DFT results

1. BInN2 in P-62m: r2SCAN+rVV10 conduction-band effective mass 0.28 m0
2. AlB5N6 in Cm: LAK (remark: doubtful) conduction-band effective mass 0.52 m0
3. GeO4Sn3 in Cm, at 4 GPa: GLLB-SC conduction-band effective mass 0.29 m0
4. MoS2, sheet, +3% uniaxial strain along a shortest lattice vector, other dimensions held: PBEsol conduction-band effective mass 0.41 m0
5. Ba2O9SrZr3 in Pmm2: vdW-DF-cx conduction-band effective mass 0.56 m0
6. BiSSbTe2 in R3m, +2.4% biaxial strain in the (0001) plane, other dimensions held: PBE+D3(BJ) conduction-band effective mass 0.20 m0
7. cubic perovskite CsCaF3 in Pm-3m: LDA conduction-band effective mass 0.45 m0
8. BaCaMg4Sb4 in P2/m: PBE conduction-band effective mass 0.29 m0
9. BaO6SrTi2 in Pm, +3% uniaxial strain along [100]: revTPSS conduction-band effective mass 0.68 m0
10. CaCl4Mg in P4/mmm: PBE conduction-band effective mass 0.43 m0
11. CLi in Immm, -2% biaxial strain in the (001) plane: GLLB-SC (remark: doubtful) conduction-band effective mass 0.73 m0
12. Mo2SeTe3 in Imm2: LDA (remark: doubtful) conduction-band effective mass 0.51 m0
13. Ag3O2Rb in P-3m1: revPBE conduction-band effective mass 1.33 m0
14. Ge3SSe3Sn in Pm, at 4 GPa: rev-vdW-DF2 (remark: doubtful: the gap is so narrow that the bands may be inverted) conduction-band effective mass 0.17 m0
15. S10Sn4Zr in P-3m1: PBE+D3(BJ) conduction-band effective mass 0.59 m0
16. CdSe3TeZn3 in Pmm2, +3.6% shear strain between [010] and [100]: PBE conduction-band effective mass 0.07 m0